Relaxed structures from a DFT study of Zn on Hf's site near the interface of amorphous HfO2 on amorphous In3GaZn2O8

They can include metastable forms and reference structures, such as a clean host or a free molecule. Learned potentials proposed many of the starting structures, and made any amorphous part.

A periodic cell (Ga10Hf39In30O160Zn21, charge -2), relaxed in r2SCAN:
260
Lattice="11 0 0 0 11 0 0 0 26.6804" pbc="T T T"
In 1.731 9.239 0.238
O 4.358 5.736 0.313
O 5.052 0.023 0.514
Ga 0.844 4.075 0.739
O 3.478 8.256 0.719
In 9.627 1.83 0.937
O 10.517 5.391 0.913
Zn 5.055 1.884 1.08
O 0.412 7.777 1.116
O 7.012 5.299 1.418
Zn 6.905 7.388 1.41
O 7.415 9.648 1.464
O 8.854 7.334 1.567
In 9.607 9.387 1.778
In 1.889 0.945 1.948
O 0.59 2.606 1.916
In 4.868 9.504 1.938
O 0.698 10.207 1.884
O 1.946 5.049 1.976
In 3.659 6.505 2.088
Zn 7.213 0.428 2.225
In 8.887 5.26 2.337
O 3.566 2.157 2.421
Zn 5.926 4.123 2.443
Ga 0.731 6.449 2.398
O 9.229 0.405 2.474
O 6.43 2.282 2.497
O 9.143 3.194 2.76
O 5.386 7.606 2.752
O 3.124 10.406 2.919
Zn 3.025 3.8 3.293
O 2.115 7.338 3.282
O 4.599 5.02 3.455
O 5.783 10.716 3.518
O 10.502 5.929 3.662
In 1.525 9.248 3.682
Zn 4.228 0.843 3.836
O 10.249 9.082 3.875
Zn 7.741 2.429 3.968
In 10.994 3.365 3.988
O 7.88 5.617 4.234
O 0.679 1.266 4.269
In 9.932 0.118 4.514
In 5.758 6.58 4.662
In 9.229 7.372 4.672
O 1.852 3.96 4.782
O 7.996 0.693 4.947
O 7.273 8.1 4.86
In 6.625 9.951 5.307
O 3.487 1.337 5.49
O 9.781 3.651 5.633
O 7.034 3.094 5.679
O 3.822 6.917 5.66
O 1.824 9.306 5.737
Ga 8.072 4.647 5.856
In 1.526 1.128 6.237
In 2.597 5.269 6.23
O 4.725 9.713 6.302
O 6.304 5.517 6.367
O 10.633 0.03 6.519
Ga 3.333 8.476 6.508
O 9.887 7.929 6.552
Ga 4.248 0.409 6.917
Zn 5.487 3.59 6.896
In 7.611 1.425 6.973
Zn 0.308 9.164 6.984
O 7.435 10.349 7.198
O 5.55 1.575 7.422
O 8.812 5.312 7.436
O 3.817 4.256 7.515
O 0.993 5.535 7.468
In 10.564 3.973 7.674
O 2.708 0.271 7.881
O 0.846 2.253 7.913
Ga 9.129 7.049 7.944
O 9.069 2.321 8.078
Zn 6.34 6.054 8.19
O 2.802 8.095 8.23
In 10.297 0.571 8.578
O 7.518 7.554 8.735
O 6.321 4.071 8.804
O 0.471 9.755 8.852
Zn 1.453 6.723 8.987
In 7.007 9.674 9.098
O 10.391 7.012 9.288
Zn 2.096 1.94 9.375
Zn 5.411 1.311 9.456
In 2.614 9.777 9.527
In 4.289 4.457 9.591
O 4.958 10.383 9.563
O 7.287 1.196 9.706
O 9.035 10.024 9.731
In 8.007 3.353 9.77
O 10.033 4.23 9.79
O 5.262 6.416 9.838
O 3.963 2.433 9.877
O 2.626 5.659 10.237
Ga 10.49 8.796 10.273
O 10.426 1.199 10.527
O 2.283 0.449 10.721
O 1.302 8.032 10.694
Ga 9.79 5.897 10.794
In 7.008 7.058 11.021
O 6.607 9.076 11.142
O 1.645 2.974 11.183
O 7.991 5.246 11.15
In 3.771 7.168 11.164
In 8.533 0.56 11.278
O 9.151 7.658 11.346
In 10.596 3.028 11.615
O 3.531 9.149 11.551
Ga 5.131 10.126 11.568
O 8.476 2.694 11.781
Zn 0.782 0.385 11.911
In 3.533 1.923 11.943
O 4.048 4.092 12.054
In 2.003 4.803 12.132
O 10.79 9.695 12.089
O 5.404 0.891 12.2
O 10.845 5.213 12.179
O 5.432 6.75 12.557
In 1.339 8.337 12.786
Zn 8.044 4.218 12.932
O 8.014 10.657 13.024
O 2.648 6.624 13.124
In 9.14 8.781 13.149
O 10.785 1.51 13.158
Ga 4.981 5.084 13.268
O 2.533 0.973 13.531
O 5.179 9.849 13.657
O 6.365 4.034 13.788
O 10.736 7.471 13.847
O 1.216 3.948 13.962
Zn 5.892 8.055 14.01
O 7.731 7.695 14.109
Hf 6.34 0.413 14.239
Zn 3.346 10.389 14.339
O 9.078 4.78 14.433
Hf 10.925 5.571 14.473
Zn 9.768 0.777 14.747
Hf 1.127 2.069 14.742
O 2.237 8.765 14.668
O 4.275 5.294 14.966
O 5.124 1.889 15.06
Hf 3.164 7.001 15.348
O 8.063 0.426 15.389
O 0.478 10.951 15.395
Zn 8.27 6.529 15.536
O 10.414 2.47 15.647
O 4.913 7.989 15.682
Hf 5.828 3.872 15.787
O 1.552 5.904 15.836
O 2.455 2.36 16.242
O 5.845 10.748 16.182
Zn 9.155 3.773 16.342
O 10.086 6.124 16.279
O 3.112 10.709 16.293
O 7.37 2.762 16.429
O 6.75 5.539 16.378
Hf 1.346 9.748 16.69
Hf 4.329 1.189 16.846
O 7.67 7.931 17.045
Hf 5.857 8.915 17.22
Hf 7.785 0.95 17.325
O 4.616 3.4 17.346
O 2.549 7.852 17.306
O 10.858 8.339 17.408
O 0.258 4.171 17.639
Hf 0.635 6.405 17.618
O 9.514 10.679 17.644
Hf 2.059 3.343 17.926
O 8.639 4.641 18.067
O 5.931 1.261 18.33
Hf 7.133 5.97 18.316
Hf 9.066 8.809 18.304
O 9.174 1.996 18.375
O 5.306 7.398 18.439
O 4.511 9.909 18.55
O 7.248 10.03 18.532
O 1.31 10.662 18.502
O 3.37 1.863 18.692
O 2.276 5.207 18.764
O 0.886 2.129 19.12
Hf 10.466 0.562 19.258
Hf 10.027 3.689 19.277
O 5.992 4.804 19.337
Hf 3.594 8.153 19.304
Hf 5.239 2.997 19.42
O 10.692 5.913 19.489
O 8.362 7.194 19.48
O 1.492 7.739 19.764
O 10.01 9.484 20.013
Hf 5.939 10.731 20.04
Hf 2.504 0.663 20.085
O 6.817 2.414 20.508
O 8.695 4.517 20.639
Hf 1.539 5.787 20.61
O 4.528 1.044 20.746
O 9.818 1.964 20.743
O 3.649 6.65 20.687
O 2.749 9.705 20.745
O 0.649 0.19 21.024
O 0.47 4.022 21.006
O 5.157 9.088 20.958
O 4.282 3.698 21.12
Hf 9.321 6.337 21.086
Hf 0.718 9.078 21.183
O 7.387 10.696 21.392
O 2.314 1.942 21.708
Hf 7.546 3.469 21.948
O 0.106 6.983 21.899
Hf 0.329 2.198 22.036
O 8.057 7.6 22.084
Hf 4.417 5.492 22.171
O 6.431 5.181 22.365
O 2.278 5.621 22.519
Hf 4.162 2.152 22.625
Hf 3.93 9.13 22.559
Hf 8.223 9.516 22.645
O 1.976 8.559 22.827
O 10.232 9.403 22.805
O 8.872 5.328 23.047
O 4.188 0.031 23.119
O 6.209 2.364 23.245
O 8.903 2.604 23.297
O 4.826 7.359 23.285
O 4.057 4.059 23.608
O 0.614 0.675 23.726
O 0.435 3.264 23.811
Hf 7.277 6.567 23.765
Hf 1.361 6.854 23.783
O 7.288 8.632 24.259
O 8.613 10.907 24.263
Hf 9.721 4.213 24.54
O 3.222 1.85 24.556
Hf 7.527 1.709 24.664
Hf 10.518 10.255 24.675
O 6.136 0.182 24.92
O 10.953 5.903 24.902
O 3.752 9.197 24.864
O 5.785 5.785 24.993
O 2.816 6.295 25.04
Hf 4.128 0.121 25.244
Hf 1.174 1.902 25.245
O 0.584 8.5 25.235
O 8.061 3.493 25.518
O 8.436 6.237 25.461
Hf 3.865 4.31 25.57
Hf 4.501 7.371 25.556
Hf 7.294 9.88 26.051
O 10.843 0.578 26.199
O 10.612 3.129 26.201
O 9.298 9.142 26.217
O 5.299 3.146 26.348
O 2.182 3.507 26.283
Zn 6.763 4.677 26.296
Hf 10.048 7.109 26.336
O 2.383 0.305 26.498
O 7.924 0.951 26.65
O 6.042 8.291 26.553

A periodic cell (Ga10Hf39In30O160Zn21, charge -1, net moment 1 μB), relaxed in r2SCAN:
260
Lattice="11 0 0 0 11 0 0 0 26.6804" pbc="T T T"
In 1.736 9.234 0.249
O 4.366 5.734 0.306
O 5.064 0.011 0.505
Ga 0.839 4.071 0.742
O 3.49 8.254 0.709
In 9.624 1.823 0.94
O 10.511 5.383 0.906
Zn 5.063 1.871 1.084
O 0.417 7.765 1.108
O 7.017 5.288 1.409
Zn 6.903 7.377 1.41
O 8.853 7.329 1.543
O 7.419 9.654 1.461
In 9.608 9.38 1.78
O 0.587 2.598 1.913
In 4.869 9.502 1.943
O 0.698 10.199 1.887
In 1.886 0.941 1.959
O 1.946 5.047 1.972
In 3.663 6.5 2.084
Zn 7.217 0.414 2.266
In 8.888 5.26 2.339
O 3.568 2.15 2.423
Zn 5.931 4.117 2.443
Ga 0.736 6.447 2.402
O 9.232 0.4 2.475
O 6.438 2.273 2.495
O 5.389 7.602 2.748
O 9.146 3.193 2.763
O 3.124 10.401 2.92
Zn 3.027 3.796 3.294
O 2.122 7.34 3.277
O 4.602 5.018 3.45
O 5.778 10.706 3.531
O 10.5 5.935 3.66
In 1.526 9.244 3.693
Zn 4.224 0.839 3.842
O 10.248 9.078 3.877
Zn 7.744 2.437 3.971
In 10.991 3.361 3.994
O 7.879 5.619 4.235
O 0.678 1.262 4.272
In 9.931 0.113 4.519
In 5.754 6.579 4.664
In 9.228 7.37 4.684
O 1.849 3.962 4.779
O 7.993 0.691 4.944
O 7.27 8.099 4.867
In 6.623 9.946 5.324
O 3.482 1.334 5.495
O 9.777 3.652 5.639
O 7.03 3.099 5.679
O 3.818 6.917 5.669
O 1.823 9.307 5.748
Ga 8.069 4.651 5.86
In 1.521 1.128 6.244
In 2.588 5.269 6.233
O 4.725 9.713 6.323
O 6.302 5.519 6.372
O 10.63 0.031 6.527
Ga 3.331 8.475 6.522
O 9.884 7.932 6.564
Ga 4.246 0.414 6.922
Zn 5.483 3.597 6.9
In 7.611 1.433 6.966
Zn 0.307 9.166 6.995
O 7.44 10.359 7.21
O 5.55 1.581 7.427
O 8.807 5.314 7.444
O 3.81 4.257 7.519
O 0.988 5.533 7.478
In 10.555 3.974 7.681
O 2.709 0.282 7.895
O 0.836 2.253 7.922
Ga 9.125 7.05 7.955
O 9.058 2.326 8.091
Zn 6.334 6.062 8.194
O 2.794 8.099 8.246
In 10.288 0.573 8.583
O 7.513 7.559 8.749
O 6.312 4.081 8.815
O 0.467 9.759 8.867
Zn 1.443 6.724 8.993
In 7.006 9.681 9.107
O 10.383 7.013 9.304
Zn 2.098 1.946 9.373
Zn 5.407 1.325 9.453
In 2.611 9.788 9.534
In 4.279 4.47 9.59
O 4.963 10.395 9.58
O 7.278 1.206 9.732
O 9.03 10.027 9.749
In 7.993 3.354 9.782
O 10.021 4.237 9.808
O 5.25 6.431 9.844
O 3.959 2.446 9.888
O 2.616 5.664 10.252
Ga 10.483 8.796 10.281
O 10.413 1.199 10.536
O 2.278 0.461 10.73
O 1.289 8.03 10.719
Ga 9.777 5.899 10.812
In 6.992 7.066 11.023
O 1.636 2.986 11.197
O 7.975 5.252 11.169
In 3.752 7.183 11.167
O 6.619 9.095 11.167
In 8.523 0.56 11.292
O 9.143 7.658 11.361
In 10.586 3.031 11.61
O 3.528 9.165 11.557
Ga 5.13 10.138 11.571
O 8.468 2.7 11.806
Zn 0.768 0.381 11.9
In 3.523 1.936 11.945
O 4.036 4.098 12.084
In 1.991 4.813 12.146
O 10.775 9.693 12.114
O 5.405 0.91 12.22
O 10.827 5.219 12.214
O 5.412 6.761 12.568
In 1.3 8.322 12.808
Zn 8.016 4.228 12.938
O 2.632 6.636 13.143
O 8.035 10.681 13.07
O 10.795 1.517 13.155
In 9.117 8.779 13.154
Ga 4.964 5.1 13.287
O 2.543 0.99 13.546
O 5.175 9.867 13.659
O 6.358 4.078 13.846
O 10.699 7.458 13.902
O 1.207 3.971 13.992
Zn 5.87 8.073 14.01
O 7.708 7.707 14.123
Hf 6.324 0.456 14.222
Zn 3.34 10.387 14.317
O 9.044 4.795 14.461
Hf 10.895 5.556 14.498
Zn 9.753 0.776 14.714
Hf 1.123 2.074 14.735
O 2.211 8.781 14.677
O 4.243 5.311 14.989
O 5.135 1.937 15.094
O 8.03 0.596 15.393
Hf 3.142 7.021 15.352
O 0.458 10.962 15.393
Zn 8.238 6.546 15.543
O 10.411 2.472 15.638
O 4.889 8.01 15.693
Hf 5.78 3.919 15.831
O 1.494 5.965 15.841
O 2.454 2.341 16.24
O 5.84 10.765 16.158
Zn 9.123 3.724 16.271
O 3.119 10.7 16.283
O 6.715 5.593 16.409
O 10.011 6.096 16.393
O 7.324 2.857 16.551
Hf 1.339 9.766 16.675
Hf 4.303 1.195 16.839
O 7.638 8.001 17.033
Hf 5.826 8.989 17.198
O 2.554 7.854 17.323
Hf 7.78 1.008 17.35
O 4.525 3.46 17.376
O 10.858 8.355 17.393
O 0.32 4.187 17.634
O 9.502 10.722 17.639
Hf 0.678 6.437 17.67
Hf 2.13 3.367 17.914
O 8.744 4.741 17.959
O 5.904 1.273 18.314
Hf 7.004 6.136 18.317
Hf 9.066 8.841 18.284
O 9.191 2.062 18.378
O 5.332 7.416 18.458
O 4.5 9.916 18.547
O 7.241 10.072 18.533
O 1.306 10.687 18.491
O 3.372 1.849 18.691
O 2.296 5.246 18.771
O 0.903 2.161 19.112
Hf 10.48 0.58 19.249
Hf 10.166 3.683 19.307
O 6.095 4.758 19.277
Hf 3.575 8.171 19.327
Hf 5.242 2.984 19.427
O 8.379 7.202 19.448
O 10.705 5.888 19.492
O 1.481 7.733 19.745
O 10.012 9.504 19.992
Hf 2.509 0.666 20.092
Hf 5.945 10.741 20.054
O 6.826 2.384 20.493
O 8.698 4.49 20.545
Hf 1.558 5.793 20.635
O 4.528 1.053 20.744
O 9.851 1.973 20.741
O 3.659 6.66 20.695
O 2.742 9.697 20.729
O 5.149 9.094 20.947
O 0.654 0.189 21.021
O 0.498 4.018 21.015
O 4.296 3.716 21.104
Hf 9.319 6.309 21.068
Hf 0.705 9.079 21.184
O 7.386 10.687 21.404
O 2.32 1.945 21.711
Hf 7.582 3.455 21.92
O 0.106 6.973 21.881
Hf 0.339 2.171 22.072
O 8.07 7.583 22.064
Hf 4.429 5.497 22.196
O 6.447 5.17 22.334
O 2.29 5.623 22.529
Hf 4.174 2.154 22.631
Hf 3.933 9.127 22.566
Hf 8.232 9.498 22.644
O 1.979 8.556 22.813
O 10.245 9.394 22.796
O 8.885 5.287 22.99
O 4.185 0.033 23.11
O 6.227 2.362 23.214
O 8.929 2.587 23.276
O 4.842 7.357 23.274
O 4.069 4.055 23.609
O 0.618 0.673 23.724
O 0.452 3.262 23.818
Hf 7.29 6.55 23.751
Hf 1.368 6.858 23.798
O 7.302 8.611 24.249
O 8.623 10.891 24.25
Hf 9.725 4.213 24.538
Hf 7.54 1.696 24.641
O 3.232 1.849 24.557
Hf 10.523 10.246 24.681
O 3.769 9.19 24.847
O 6.142 0.177 24.904
O 10.963 5.896 24.896
O 5.797 5.78 24.978
O 2.826 6.297 25.036
Hf 4.134 0.116 25.244
O 0.595 8.494 25.232
Hf 1.18 1.896 25.257
O 8.464 6.201 25.417
O 8.052 3.488 25.482
Hf 3.862 4.303 25.576
Hf 4.518 7.368 25.557
Hf 7.299 9.882 26.052
O 10.85 0.565 26.197
O 10.605 3.119 26.195
O 9.302 9.133 26.209
O 2.178 3.504 26.284
Zn 6.759 4.657 26.291
Hf 10.05 7.101 26.335
O 5.292 3.143 26.355
O 2.39 0.298 26.496
O 6.058 8.284 26.546
O 7.938 0.948 26.623

A periodic cell (Ga10Hf39In30O160Zn21), relaxed in r2SCAN:
260
Lattice="11 0 0 0 11 0 0 0 26.6804" pbc="T T T"
O 4.369 5.749 0.34
In 1.73 9.252 0.265
O 5.08 0.008 0.504
Ga 0.838 4.087 0.744
O 3.48 8.264 0.73
In 9.626 1.84 0.947
O 10.512 5.4 0.922
Zn 5.079 1.87 1.078
O 0.408 7.788 1.128
O 7.016 5.298 1.427
Zn 6.906 7.386 1.43
O 7.423 9.67 1.483
O 8.853 7.345 1.584
In 9.612 9.396 1.794
O 0.585 2.615 1.913
In 4.869 9.505 1.949
O 0.697 10.218 1.899
In 1.884 0.957 1.961
O 1.947 5.055 1.981
In 3.661 6.511 2.116
Zn 7.224 0.425 2.289
In 8.888 5.263 2.348
O 3.572 2.162 2.405
Zn 5.924 4.118 2.443
Ga 0.734 6.455 2.407
O 9.238 0.415 2.476
O 6.428 2.275 2.511
O 9.145 3.199 2.767
O 5.391 7.609 2.766
O 3.127 10.413 2.917
Zn 3.028 3.799 3.287
O 2.115 7.344 3.296
O 4.605 5.015 3.466
O 5.777 10.711 3.532
O 10.511 5.923 3.671
In 1.535 9.256 3.697
Zn 4.236 0.861 3.816
O 10.261 9.087 3.889
Zn 7.749 2.442 3.972
In 10.995 3.381 3.987
O 7.892 5.609 4.247
O 0.682 1.277 4.266
In 9.941 0.125 4.513
In 5.777 6.564 4.664
In 9.244 7.372 4.677
O 1.861 3.94 4.787
O 7.999 0.685 4.933
O 7.286 8.085 4.867
In 6.629 9.931 5.299
O 3.484 1.344 5.47
O 9.798 3.655 5.648
O 7.054 3.089 5.688
O 3.839 6.897 5.665
O 1.847 9.293 5.753
Ga 8.092 4.643 5.868
In 1.531 1.161 6.227
In 2.612 5.253 6.218
O 4.735 9.702 6.312
O 6.321 5.507 6.377
O 10.656 0.03 6.517
Ga 3.353 8.454 6.51
O 9.906 7.92 6.563
Ga 4.245 0.406 6.874
Zn 5.498 3.587 6.868
In 7.615 1.4 6.956
Zn 0.323 9.163 6.974
O 7.452 10.325 7.18
O 5.552 1.563 7.397
O 3.83 4.234 7.508
O 8.819 5.299 7.467
O 1.017 5.512 7.476
In 10.574 3.969 7.681
O 2.729 0.301 7.886
O 0.846 2.25 7.927
Ga 9.144 7.042 7.95
O 9.07 2.305 8.071
Zn 6.367 6.059 8.186
O 2.851 8.075 8.249
In 10.312 0.563 8.557
O 6.34 4.061 8.809
O 7.538 7.544 8.76
O 0.512 9.752 8.858
Zn 1.479 6.702 8.969
In 7.014 9.659 9.075
O 10.421 6.99 9.291
Zn 5.398 1.291 9.398
Zn 2.122 1.952 9.361
In 2.661 9.789 9.499
O 7.27 1.089 9.642
In 4.33 4.46 9.562
O 4.957 10.356 9.588
In 8.018 3.301 9.729
O 9.064 9.981 9.694
O 10.021 4.202 9.828
O 5.285 6.431 9.835
O 3.986 2.441 9.88
O 2.659 5.62 10.237
Ga 10.515 8.761 10.228
O 10.396 1.193 10.513
O 2.336 0.449 10.73
O 1.374 8.001 10.681
Ga 9.785 5.869 10.792
In 7.002 7.051 11.054
In 3.736 7.204 11.088
In 8.495 0.461 11.221
O 1.636 2.944 11.211
O 7.992 5.215 11.242
O 6.682 9.126 11.187
O 9.142 7.622 11.313
O 3.56 9.163 11.598
Ga 5.157 10.14 11.565
Zn 0.741 0.316 11.73
O 8.416 2.575 11.707
In 10.57 3.007 11.669
In 3.567 1.928 11.919
O 10.783 9.641 12.034
O 4.106 4.065 12.11
In 2.054 4.775 12.12
O 5.462 0.92 12.225
O 10.911 5.261 12.163
O 5.347 6.771 12.534
In 1.299 8.295 12.769
Zn 7.928 4.02 12.868
O 10.915 1.398 13.116
In 9.117 8.721 13.102
O 8.192 10.708 13.125
O 2.585 6.617 13.187
Ga 4.969 5.127 13.311
O 2.679 1.035 13.613
O 5.185 9.907 13.661
O 9.742 3.758 13.85
O 10.68 7.455 13.848
O 1.376 3.913 13.988
O 6.45 4.249 13.952
O 7.605 7.687 13.972
Zn 5.767 8.09 13.959
Hf 6.302 0.505 14.259
Zn 3.372 10.326 14.348
Zn 9.657 0.706 14.444
Hf 10.956 5.513 14.376
Hf 1.248 1.999 14.625
O 2.125 8.822 14.678
O 10.034 2.923 15.05
O 4.196 5.318 14.996
O 5.118 1.964 15.122
Hf 3.071 7.026 15.341
O 8.022 0.704 15.387
O 0.355 0.196 15.501
Zn 7.952 6.697 15.534
O 9.511 5.646 15.665
O 4.819 8.035 15.665
O 1.342 6.052 15.85
Hf 5.711 3.947 15.897
O 5.809 10.774 16.155
O 2.359 2.327 16.273
O 3.037 10.707 16.281
Zn 9.001 3.923 16.506
O 6.599 5.619 16.502
O 7.278 2.909 16.589
Hf 1.244 9.819 16.668
Hf 4.267 1.174 16.881
O 7.625 8.007 17.022
Hf 5.789 8.962 17.211
Hf 7.763 1.036 17.344
O 2.515 7.845 17.319
O 10.774 8.248 17.341
O 4.449 3.469 17.407
O 0.274 4.268 17.595
O 9.471 10.708 17.647
Hf 0.833 6.505 17.814
Hf 2.075 3.375 17.934
O 9.272 2.098 18.22
O 8.63 4.79 18.194
O 5.886 1.298 18.317
Hf 9.025 8.838 18.32
Hf 7.054 6.04 18.417
O 5.297 7.458 18.48
O 4.466 9.968 18.518
O 7.204 10.074 18.522
O 1.265 10.677 18.475
O 3.342 1.839 18.695
O 2.294 5.255 18.811
O 0.891 2.174 19.099
Hf 10.465 0.612 19.226
Hf 10.055 3.764 19.303
O 5.951 4.819 19.399
Hf 3.61 8.201 19.395
Hf 5.197 3.007 19.465
O 10.703 5.94 19.526
O 8.333 7.261 19.518
O 1.486 7.729 19.718
O 10.022 9.503 19.983
Hf 5.909 10.757 20.042
Hf 2.48 0.695 20.123
O 6.818 2.417 20.477
O 9.802 2.008 20.673
O 8.724 4.538 20.695
Hf 1.539 5.791 20.712
O 2.694 9.731 20.746
O 4.505 1.077 20.754
O 3.624 6.681 20.755
O 5.078 9.1 20.912
O 0.605 0.221 21.012
O 0.487 4.029 21.014
Hf 9.306 6.375 21.131
O 4.252 3.715 21.153
Hf 0.683 9.103 21.198
O 7.338 10.683 21.399
O 2.277 1.953 21.735
Hf 7.524 3.476 21.943
O 0.118 7.006 21.903
Hf 0.277 2.193 22.06
O 8.033 7.628 22.106
Hf 4.423 5.509 22.236
O 6.433 5.194 22.381
O 2.27 5.634 22.59
Hf 3.907 9.135 22.597
Hf 4.141 2.167 22.661
Hf 8.202 9.54 22.674
O 1.962 8.581 22.832
O 10.221 9.419 22.795
O 4.176 0.038 23.118
O 8.884 5.388 23.072
O 6.201 2.367 23.223
O 8.917 2.621 23.252
O 4.833 7.382 23.294
O 4.059 4.068 23.645
O 0.587 0.696 23.72
O 0.435 3.28 23.809
Hf 7.274 6.591 23.801
Hf 1.361 6.891 23.854
O 7.28 8.656 24.283
O 8.619 10.933 24.256
Hf 9.728 4.23 24.538
O 3.212 1.848 24.564
Hf 7.526 1.717 24.655
Hf 10.511 10.268 24.693
O 6.133 0.204 24.911
O 10.943 5.922 24.923
O 3.752 9.202 24.864
O 5.771 5.799 25.004
O 2.813 6.325 25.082
O 0.585 8.52 25.246
Hf 4.126 0.126 25.257
Hf 1.17 1.915 25.252
O 8.045 3.517 25.468
O 8.417 6.258 25.492
Hf 3.869 4.326 25.612
Hf 4.508 7.39 25.596
Hf 7.281 9.914 26.084
O 10.85 0.585 26.202
O 10.6 3.139 26.197
O 9.289 9.162 26.224
O 2.173 3.519 26.283
Zn 6.771 4.687 26.303
O 5.301 3.153 26.36
Hf 10.03 7.124 26.363
O 2.389 0.311 26.507
O 7.93 0.979 26.631
O 6.047 8.305 26.579
